[DFT (r2SCAN)] Cu2RhTi2Al [I4/mmm, No. 139] (remark: doubtful: the cell and its end members may not have kept one structure): mixing enthalpy with respect to P4/mmm Cu2RhAl3 and P4/mmm Cu2RhTi3 = -72.56 meV/atom